{"formula": "trigonal C2 Ge2 Si3 Sn1", "sg": "P3m1, No. 156", "xc": "GFN1-xTB (tight binding)", "bulk modulus [GPa]": 99}
{"formula": "PtIn2", "sg": "Fm-3m", "xc": "PBE", "C44 [GPa]": 27.81}